First-principles data

DFT (r2SCAN) run on Zr5Rh4Zn [P4/mmm] finished: plasma frequency = 4.83 eV, Fermi-surface rms average of vF = 4.59 ×10⁵ m/s, bulk resistivity × electron mean free path = 10.1 ×10⁻¹⁶ Ω m², minimum unscreened plasma frequency = 3.14 eV, largest principal plasma frequency = 5.48 eV, resistivity × MFP along the best axis = 7.96 ×10⁻¹⁶ Ω m²
r²SCAN+U run on PbMn2F8 [I-42m, #121] finished: conduction-band effective mass = 1.90 m_e
DFT (r2SCAN) run on Ti2TaIr3 [Pmma, #51] finished: Ti 3d projected DOS at the Fermi level (states/eV per Ti atom) = 0.98, Ta 5d projected DOS at the Fermi level (states/eV per Ta atom) = 1.17, Ir 5d projected DOS at the Fermi level (states/eV per Ir atom) = 0.40
hybrid DFT (HSE06) run on KYFeCl6 [C2, #5] finished: computed smallest direct band-gap energy Eg,dir = 3.75 eV
r²SCAN+rVV10 run on Er7FeI12 [R-3, #148] finished: average Bader volume of Er = 17.8 Å³, average Bader volume of Fe = 29.2 Å³, average Bader volume of I = 45.9 Å³
DFT (r2SCAN) run on MgGa3 [I4/mmm, #139] finished: g(EF) = 0.33 per eV per atom
DFT (r2SCAN) run on Ba6RhPd2Pt [R3] finished: g(EF) = 0.61 per eV per atom
r²SCAN+rVV10 run on La2BC [C2/m] (remark: metallic, and in good metals electrons carry most of the heat) finished: K/G = 2.36, longitudinal acoustic velocity = 3.39 km/s, shear sound velocity = 1.77 km/s, vm = 1.98 km/s, θD = 205 K, minimal lattice thermal conductivity (k_min) = 0.47 W/m-K
r²SCAN+rVV10 run on Rb3U3NpS8 [R-3m, #166] finished: transport spin polarization = 100 %
hybrid DFT (HSE06) run on Ta2PtSe6 [C2/m, #12] finished: computed Eg^SOC = 0.00 eV
r²SCAN + spin-orbit coupling run on CaCu2S2 [I41/amd] finished: Eg (r2SCAN+SOC) = 1.82 eV
DFT (r2SCAN) run on Pd2In2Bi [P4/mbm] finished: hyperbolic window width = 0.00 eV, average interband ε₂ between 800 and 2500 nm = 51
DFT (r2SCAN) run on ScPdAs [P-62m] finished: imaginary part of the dielectric constant due to interband transitions at 3 eV = 13, imaginary part of the dielectric constant due to interband transitions at 5 eV = 7.6
DFT (r2SCAN) run on Ca2RhSn8 [P4/mmm, #123] finished: worst-axis resistivity scaling figure of merit ρ0 × λ = 43.3 ×10⁻¹⁶ Ω m²
r²SCAN + spin-orbit coupling run on NaTlCaO3 [P2_1/m, #11] finished: Eg (r2SCAN+SOC) = 1.43 eV
DFT (r2SCAN) run on KCoZrS3 [P2_1/m, #11] finished: average K Bader charge = 0.84 e, average Co Bader charge = 0.56 e, average Zr Bader charge = 2.11 e, average S Bader charge = -1.17 e
DFT (r2SCAN) run on CsBiSiO4 [P2_1/m, #11] finished: b-axis hole effective mass = 2.7 m_e, effective hole mass along a direction 2° from the a axis = 3.3 m_e, hole effective mass at 2° from the c* axis = 41 m_e
DFT (r2SCAN) run on La2Pd3CuAl4 [P-4m2, #115] finished: average volume per atom = 19.5 Å^3/atom
DFT (r2SCAN) run on YSc2Mg2 [Cmcm] finished: worst-axis resistivity scaling figure of merit ρ0 × λ = 43.3 ×10⁻¹⁶ Ω m², transport spin polarization = 0.0 %
DFT (r2SCAN) run on CaHfAu2 [P4/mmm] (remark: metallic, and in good metals electrons carry most of the heat) finished: K/G = 2.71, longitudinal acoustic velocity = 3.42 km/s, shear sound velocity = 1.70 km/s, vm = 1.91 km/s, θD = 204 K, minimal lattice thermal conductivity (k_min) = 0.49 W/m-K
DFT (r2SCAN) run on MoNiAu2 [P4mm, #99] finished: imaginary part of the dielectric constant due to interband transitions at 3 eV = 17, imaginary part of the dielectric constant due to interband transitions at 5 eV = 7.4
DFT (r2SCAN) run on Sc4SeS2 [R-3m, #166] finished: compression modulus = 86 GPa
DFT (r2SCAN) run on MgCuAgAl [F-43m] finished: g(EF) = 0.20 per eV per atom
r²SCAN+rVV10 run on SmB6O8[B(OH)3](OH)5 [P-1] finished: effective mass of electrons at an angle of 9° to [1−10] = 3.5 m_e, effective mass of electrons at an angle of 30° to [110] = 5.1 m_e, effective mass of electrons at an angle of 14° to [11−1] = 8.1 m_e